Calculations on an O atom (bonded to 1 In, 1 Ga and 2 Zn; 3.45 Å from the defect) at an O vacancy (charge +2; the missing O was bonded to 1 In, 1 Ga and 1 Zn; nearest metals In at 2.1 Å, Zn at 2.2 Å, Ga at 2.4 Å, Zn at 2.9 Å and Zn at 3.0 Å) in InGaZnO4 (amorphous) with LAK on r2SCAN geometries (remark: such values missed their lab check; a learned potential made the glass; the sign means little, as η is near 1) yield a ¹⁷O NMR quadrupolar coupling parameter C_Q of -0.95 MHz.